Computed values

Ba7Bi3O2 (space group I4/mmm), neutral B_i, periodic cell with 24 atoms by HSE06 (remark: doubtful: the average over energy may be far from the value at the Fermi level itself, and can even change the other way) -> average DOS within approximately ±0.4 eV of the Fermi level 0.253 states/eV per atom
Hf3TaS2Se6 (space group P2/m) by OFR2 -> average DOS within approximately ±0.4 eV of the Fermi level 0.299 states/eV per atom
Zr3Ga3Al (space group C2/m) by r2SCAN+D3(BJ)-ATM -> average DOS within approximately ±0.4 eV of the Fermi level 0.462 states/eV per atom
ZrNb2N3 (space group P-6m2), S_N (site 1 of 3), substituted fraction x = 1/24 by HSEsol -> average DOS within approximately ±0.4 eV of the Fermi level 0.227 states/eV per atom
Pd8Zn2Se (space group P4/mmm), Br_Se, substituted fraction x = 1/4 by PBEsol -> average DOS within approximately ±0.4 eV of the Fermi level 0.663 states/eV per atom
Ti4Ta3NbC8 (space group C2/m), P substituting for C (site 2 of 4), 6.25% P by r2SCAN+SOC -> average DOS within approximately ±0.4 eV of the Fermi level 0.311 states/eV per atom
TiWMoAl9 (space group Fmm2), Si_Al (next to 8 Al, 1 Mo, 1 Ti and 2 W), substituted fraction x = 1/27 by r2SCAN+SOC -> average DOS within approximately ±0.4 eV of the Fermi level 0.350 states/eV per atom
Hf2ZrAl (space group P4/mmm), Pb_Al, substituted fraction x = 1/8 by r2SCAN -> average DOS within approximately ±0.4 eV of the Fermi level 0.815 states/eV per atom
Hf5Se7Te3 (space group P3m1) by r2SCAN+D3(BJ) -> average DOS within approximately ±0.4 eV of the Fermi level 0.191 states/eV per atom
Zr3Ti3Au2 (space group Pmm2), neutral Zr_Au (site 1 of 2), periodic cell with 32 atoms by HISS -> average DOS within approximately ±0.4 eV of the Fermi level 0.702 states/eV per atom
Y6Sb2As3Te (space group P-1) by r2SCAN+SOC -> average DOS within approximately ±0.4 eV of the Fermi level 0.208 states/eV per atom
SrCa5Zn6 (space group Cmmm) by r2SCAN -> average DOS within approximately ±0.4 eV of the Fermi level 0.629 states/eV per atom